When the reaction AlH3Br* → AlH2Br* + H* on Mo(110) is calculated with harmonic transition-state theory on optB88-vdW//rev-vdW-DF2 (remark: the same calculation in rev-vdW-DF2 missed its lab check on barriers), the log10 of the backward rate constant in s⁻¹ (300 °C, per site at unit coverages) is 11.2.
We ran harmonic transition-state theory on optB88-vdW//rev-vdW-DF2 on the Langmuir–Hinshelwood step acac(a) + N₂H₄(a) → Hacac(a) + NH₂NH(a) over Rh(211) (Hacac: acetylacetone (enol), acac: acetylacetonate) (remark: the same calculation in rev-vdW-DF2 missed its lab check on barriers) and found that its log10 of the backward rate constant in s⁻¹ (300 °C, per site at unit coverages) is 8.6.